formula & space group & case & theory & remark & result \\
\hline
Mo2W5Nb & No. 12 & V_W (q = 0) (next to 2 Nb and 6 W), calculated in a cell of 24 atoms & DFT-PBEsol & - & mean density of states in a window of roughly ±0.4 eV centred on EF 0.604 states/eV per atom \\
CaPt5Sb & P-1 & - & DFT-PBEsol & - & mean density of states in a window of roughly ±0.4 eV centred on EF 0.626 states/eV per atom \\
Ba2S & No. 129 & Ba_i (q = 0), calculated in a cell of 24 atoms & DFT-HSE06 & - & mean density of states in a window of roughly ±0.4 eV centred on EF 0.602 states/eV per atom \\
Ti3Sn & Pm-3m & Sc substituting for Ti, 16.7% Sc & r²SCAN+D3(BJ)-ATM & - & mean density of states in a window of roughly ±0.4 eV centred on EF 1.326 states/eV per atom \\
NiFe2W & No. 119 & Re_W, on 1 of 8 sublattice sites & DFT-PBEsol & - & mean density of states in a window of roughly ±0.4 eV centred on EF 0.912 states/eV per atom; degree of spin polarisation around EF -8.05 %; net spin magnetization integrated over the cell 20.86 μB; maximum local spin moment 1.817 μB \\
AlPdSr2 & No. 160 & - & r²SCAN+rVV10 & - & mean density of states in a window of roughly ±0.4 eV centred on EF 0.840 states/eV per atom \\
MoTa3 & No. 225 & V_Mo (q = 0), calculated in a cell of 32 atoms & r²SCAN+rVV10 & - & mean density of states in a window of roughly ±0.4 eV centred on EF 1.052 states/eV per atom \\
TcNa2I6 & No. 148 & Te_I, on 1 of 24 sublattice sites & optB88-vdW & - & mean density of states in a window of roughly ±0.4 eV centred on EF 0.753 states/eV per atom \\
HfTiSSe3 & P3m1 & Sb substituting for Se (site 6 of 6), 1 in 18 & r²SCAN+D3(BJ) & - & mean density of states in a window of roughly ±0.4 eV centred on EF 0.334 states/eV per atom \\
Mo3NbS2Se6 & No. 156 & V_S (q = 0) (site 1 of 2), calculated in a cell of 36 atoms & r²SCAN+rVV10 & - & mean density of states in a window of roughly ±0.4 eV centred on EF 0.279 states/eV per atom \\
MoV5 & No. 164 & v_Mo (q = 0), calculated in a cell of 36 atoms & DFT-r2SCAN & - & mean density of states in a window of roughly ±0.4 eV centred on EF 1.385 states/eV per atom \\
Nb2Ni2GeSi & P4mm & neutral Nb vacancy (next to 1 Ge, 4 Nb, 4 Ni and 4 Si), 24-atom cell & DFT-PBEsol & - & mean density of states in a window of roughly ±0.4 eV centred on EF 0.655 states/eV per atom \\
Ta2Ni3Al & P63/mmc & - & v2-sregTM & - & mean density of states in a window of roughly ±0.4 eV centred on EF 1.163 states/eV per atom \\
La8Ge5Sb & No. 82 & - & r²SCAN+SOC & - & mean density of states in a window of roughly ±0.4 eV centred on EF 0.605 states/eV per atom \\
HfSc2S4 & No. 65 & V_Sc (q = 0), calculated in a cell of 28 atoms & DFT-r2SCAN & - & mean density of states in a window of roughly ±0.4 eV centred on EF 0.339 states/eV per atom \\
B2 RuV & - & Ca_V, 25% Ca-doped & TM & - & mean density of states in a window of roughly ±0.4 eV centred on EF 0.975 states/eV per atom \\
TiAl3-type InPd3 & No. 139 & Pb_In, on 1 of 8 sublattice sites & DFT-r2SCAN & - & mean density of states in a window of roughly ±0.4 eV centred on EF 0.448 states/eV per atom \\
rutile-type RuO2 & - & - & r²SCAN+rVV10 & - & mean density of states in a window of roughly ±0.4 eV centred on EF 0.591 states/eV per atom \\
Ta4Fe15NiRh4 & R3m & - & HSE12s & - & mean density of states in a window of roughly ±0.4 eV centred on EF 0.439 states/eV per atom; degree of spin polarisation around EF -49.14 %; maximum local spin moment 3.243 μB \\
YCo2Zn10 & C2/m & neutral Zn-on-Co antisite, 26-atom cell & r²SCAN+rVV10 & - & mean density of states in a window of roughly ±0.4 eV centred on EF 0.352 states/eV per atom; degree of spin polarisation around EF -10.14 %; net spin magnetization integrated over the cell 4.742 μB; maximum local spin moment 1.658 μB \\
Ge9Si2C & P3m1 & Bi substituting for Si (site 2 of 2), 1 in 6 & N12 & - & mean density of states in a window of roughly ±0.4 eV centred on EF 0.147 states/eV per atom \\
Co7PdSi2Ge2 & No. 6 & Si_Ge (q = 0) (site 1 of 2), calculated in a cell of 24 atoms & r²SCAN+rVV10 & - & mean density of states in a window of roughly ±0.4 eV centred on EF 0.612 states/eV per atom; degree of spin polarisation around EF -40.74 %; net spin magnetization integrated over the cell 11.55 μB; maximum local spin moment 1.288 μB \\
WHf2Si3C6 & No. 156 & Ge_Si (site 2 of 3), on 1 of 9 sublattice sites & DFT-HSE06 & - & mean density of states in a window of roughly ±0.4 eV centred on EF 0.141 states/eV per atom \\
Hf2MnIr & Fm-3m & neutral Hf vacancy, 32-atom cell & HISS & - & mean density of states in a window of roughly ±0.4 eV centred on EF 0.299 states/eV per atom \\
Ta2NbVN4 & Pmm2 & - & DFT-r2SCAN & - & mean density of states in a window of roughly ±0.4 eV centred on EF 0.102 states/eV per atom \\
Al5PdY & No. 123 & Pd_Al (q = 0) (12-fold site), calculated in a cell of 28 atoms & DFT-PBEsol & - & mean density of states in a window of roughly ±0.4 eV centred on EF 0.277 states/eV per atom \\
CaFeCoC2 & I-4m2 & - & HISS & - & mean density of states in a window of roughly ±0.4 eV centred on EF 0.186 states/eV per atom; arithmetic mean of the Voigt and Reuss shear moduli 90.14 GPa; Young's modulus (Voigt–Reuss–Hill average) 225.6 GPa; elastic constant C11 450.7 GPa; elastic constant C12 79.67 GPa; elastic constant C13 47.14 GPa \\
HfNi6Sb & P4/mmm & neutral Ni vacancy (next to 8 Ni and 4 Sb), 32-atom cell & DFT-PBEsol & - & mean density of states in a window of roughly ±0.4 eV centred on EF 0.560 states/eV per atom \\
GaAg5Ba6 & No. 12 & In_Ag (site 3 of 3), on 1 of 10 sublattice sites & DFT-HSE06 & - & mean density of states in a window of roughly ±0.4 eV centred on EF 0.669 states/eV per atom \\
Nb6WIr & Amm2 & neutral H interstitial, 32-atom cell & DFT (LDA) & - & mean density of states in a window of roughly ±0.4 eV centred on EF 0.656 states/eV per atom \\
1T-ZrTe2 & - & Na_Zr, on 1 of 9 sublattice sites & vdW-DF3-opt1 & - & mean density of states in a window of roughly ±0.4 eV centred on EF 0.403 states/eV per atom \\
La2CrGa6 & Fm-3m & neutral Cr interstitial, 36-atom cell & DFT-r2SCAN & not the ground state; doubtful & mean density of states in a window of roughly ±0.4 eV centred on EF 0.380 states/eV per atom; degree of spin polarisation around EF 2.63 %; net spin magnetization integrated over the cell 6.947 μB; maximum local spin moment 2.892 μB \\